Crystal & System & Functional & Remark & log10(θ) at adsorption-desorption equilibrium for the intact molecule, 250 °C, reactions ignored \\
\hline
amorphous SiO2 with 4.1 OH/nm² & ZrCl4 adsorbed, 1.45 nm² slab cell, gas phase at 10 Pa & transition-state theory on optB88-vdW//r2SCAN+rVV10 & not checked against measurements; one patch of a glass that a learned potential made; the slab has a lower form & -1.9 \\